When KNaSmNbO5 [No. 129] is calculated with r²SCAN, the K-projected mean phonon frequency is 107 cm⁻¹, the Na-projected mean phonon frequency is 239 cm⁻¹, the Sm-projected mean phonon frequency is 128 cm⁻¹, the Nb-projected mean phonon frequency is 278 cm⁻¹ and the O-projected mean phonon frequency is 410 cm⁻¹.
When RbIO2F2 [Pca21] is calculated with r²SCAN, the Rb-projected mean phonon frequency is 77 cm⁻¹, the I-projected mean phonon frequency is 194 cm⁻¹, the O-projected mean phonon frequency is 404 cm⁻¹ and the F-projected mean phonon frequency is 233 cm⁻¹.
We ran r²SCAN on Ba2Hf3O8 [No. 12] and found that its Ba-projected mean phonon frequency is 108 cm⁻¹, its Hf-projected mean phonon frequency is 157 cm⁻¹ and its O-projected mean phonon frequency is 419 cm⁻¹.
We ran r²SCAN on YBi2O4Cl [No. 123] and found that its Y-projected mean phonon frequency is 179 cm⁻¹, its Bi-projected mean phonon frequency is 115 cm⁻¹, its O-projected mean phonon frequency is 396 cm⁻¹ and its Cl-projected mean phonon frequency is 116 cm⁻¹.
We ran r²SCAN on Co5Ge [No. 65] and found that its Co-projected mean phonon frequency is 197 cm⁻¹ and its Ge-projected mean phonon frequency is 172 cm⁻¹.
We ran r²SCAN on LiPdAl2 [No. 225] and found that its Li-projected mean phonon frequency is 406 cm⁻¹, its Pd-projected mean phonon frequency is 125 cm⁻¹ and its Al-projected mean phonon frequency is 254 cm⁻¹.
When SrWF6 [No. 2] is calculated with r2SCAN+U, the Sr-projected mean phonon frequency is 132 cm⁻¹, the W-projected mean phonon frequency is 173 cm⁻¹ and the F-projected mean phonon frequency is 294 cm⁻¹.
When Zr3Cu4Ge2 [No. 189] is calculated with r²SCAN, the Zr-projected mean phonon frequency is 164 cm⁻¹, the Cu-projected mean phonon frequency is 162 cm⁻¹ and the Ge-projected mean phonon frequency is 196 cm⁻¹.
When CHN5O3 [No. 9] is calculated with r2SCAN+rVV10, the C-projected mean phonon frequency is 945 cm⁻¹, the H-projected mean phonon frequency is 1593 cm⁻¹, the N-projected mean phonon frequency is 794 cm⁻¹ and the O-projected mean phonon frequency is 488 cm⁻¹.
We ran r²SCAN on BaMg5Si3 [Cmcm] and found that its phonon band centre is 204 cm⁻¹, its Debye temp. (from avg. phonon frequency) is 391 K, its largest gap in the phonon spectrum is 0 cm⁻¹, its E_ZPE is 37.9 meV per atom and its specific heat at constant volume at 298 K is 0.597 J/g·K.
When C6H4CuN5 [No. 2] is calculated with r2SCAN+rVV10, the Cu-projected mean phonon frequency is 140 cm⁻¹, the C-projected mean phonon frequency is 878 cm⁻¹, the N-projected mean phonon frequency is 720 cm⁻¹ and the H-projected mean phonon frequency is 1664 cm⁻¹.
We ran r²SCAN on Ca3Ir4Ge4 [I-43m] and found that its Ca-projected mean phonon frequency is 147 cm⁻¹, its Ir-projected mean phonon frequency is 125 cm⁻¹ and its Ge-projected mean phonon frequency is 192 cm⁻¹.
When KCuS [No. 62] is calculated with r2SCAN+rVV10, the K-projected mean phonon frequency is 112 cm⁻¹, the Cu-projected mean phonon frequency is 138 cm⁻¹ and the S-projected mean phonon frequency is 240 cm⁻¹.
We ran r2SCAN+U on PbNi(SeO3)2 [No. 36] and found that its Pb-projected mean phonon frequency is 67 cm⁻¹, its Ni-projected mean phonon frequency is 207 cm⁻¹, its Se-projected mean phonon frequency is 256 cm⁻¹ and its O-projected mean phonon frequency is 415 cm⁻¹.
We ran r2SCAN+rVV10 on ordered AlSb0.25As0.75 [No. 215] and found that its Al-projected mean phonon frequency is 296 cm⁻¹, its Sb-projected mean phonon frequency is 132 cm⁻¹ and its As-projected mean phonon frequency is 171 cm⁻¹.
When Hf3O3N2 [No. 63] is calculated with r²SCAN, the Hf-projected mean phonon frequency is 165 cm⁻¹, the O-projected mean phonon frequency is 432 cm⁻¹ and the N-projected mean phonon frequency is 573 cm⁻¹.
We ran r²SCAN on YPd [No. 63] and found that its Y-projected mean phonon frequency is 126 cm⁻¹ and its Pd-projected mean phonon frequency is 99 cm⁻¹.
When Gd3AlC [Pm-3m] is calculated with r²SCAN, the Gd-projected mean phonon frequency is 96 cm⁻¹, the Al-projected mean phonon frequency is 172 cm⁻¹ and the C-projected mean phonon frequency is 388 cm⁻¹.
When La3CuGeSe7 [No. 173] is calculated with r2SCAN+rVV10, the La-projected mean phonon frequency is 106 cm⁻¹, the Cu-projected mean phonon frequency is 133 cm⁻¹, the Ge-projected mean phonon frequency is 205 cm⁻¹ and the Se-projected mean phonon frequency is 142 cm⁻¹.
When CrZrO4 [No. 13] is calculated with r2SCAN+U, the Cr-projected mean phonon frequency is 328 cm⁻¹, the Zr-projected mean phonon frequency is 208 cm⁻¹ and the O-projected mean phonon frequency is 462 cm⁻¹.
We ran r²SCAN on Cs3P6N11 [No. 213] and found that its Cs-projected mean phonon frequency is 70 cm⁻¹, its P-projected mean phonon frequency is 580 cm⁻¹ and its N-projected mean phonon frequency is 654 cm⁻¹.
We ran r²SCAN on Ca3In2P4 [Pnnm] and found that its Ca-projected mean phonon frequency is 165 cm⁻¹, its In-projected mean phonon frequency is 122 cm⁻¹ and its P-projected mean phonon frequency is 240 cm⁻¹.
When Ce2Ac2O7 [Fd-3m] is calculated with r²SCAN, the Ce-projected mean phonon frequency is 165 cm⁻¹, the Ac-projected mean phonon frequency is 98 cm⁻¹ and the O-projected mean phonon frequency is 331 cm⁻¹.
We ran r2SCAN+U on LiCoF4 [No. 14] and found that its Li-projected mean phonon frequency is 318 cm⁻¹, its Co-projected mean phonon frequency is 277 cm⁻¹ and its F-projected mean phonon frequency is 303 cm⁻¹.
We ran r2SCAN+U on FeTi2O2(PO4)2 [No. 14] and found that its Fe-projected mean phonon frequency is 205 cm⁻¹, its Ti-projected mean phonon frequency is 330 cm⁻¹, its P-projected mean phonon frequency is 647 cm⁻¹ and its O-projected mean phonon frequency is 495 cm⁻¹.
When scheelite-type potassium perruthenate is calculated with r²SCAN, the K-projected mean phonon frequency is 120 cm⁻¹, the Ru-projected mean phonon frequency is 249 cm⁻¹ and the O-projected mean phonon frequency is 394 cm⁻¹.
We ran r²SCAN on Ba3Sc2MoO9 [P-3m1] and found that its Ba-projected mean phonon frequency is 102 cm⁻¹, its Sc-projected mean phonon frequency is 291 cm⁻¹, its Mo-projected mean phonon frequency is 268 cm⁻¹ and its O-projected mean phonon frequency is 379 cm⁻¹.
We ran r2SCAN+U on MnScO3 [No. 14] and found that its Mn-projected mean phonon frequency is 280 cm⁻¹, its Sc-projected mean phonon frequency is 263 cm⁻¹ and its O-projected mean phonon frequency is 427 cm⁻¹.
We ran r²SCAN on MgRh6As4 [No. 187] and found that its Mg-projected mean phonon frequency is 152 cm⁻¹, its Rh-projected mean phonon frequency is 146 cm⁻¹ and its As-projected mean phonon frequency is 194 cm⁻¹.
We ran r²SCAN on Zn2PtO4 [No. 74] and found that its Zn-projected mean phonon frequency is 181 cm⁻¹, its Pt-projected mean phonon frequency is 203 cm⁻¹ and its O-projected mean phonon frequency is 479 cm⁻¹.
We ran r²SCAN on Sc2P3N7 [No. 113] and found that its Sc-projected mean phonon frequency is 242 cm⁻¹, its P-projected mean phonon frequency is 585 cm⁻¹ and its N-projected mean phonon frequency is 639 cm⁻¹.
We ran r²SCAN on ordered In0.75Al0.25N [No. 8] and found that its In-projected mean phonon frequency is 164 cm⁻¹, its Al-projected mean phonon frequency is 376 cm⁻¹ and its N-projected mean phonon frequency is 533 cm⁻¹.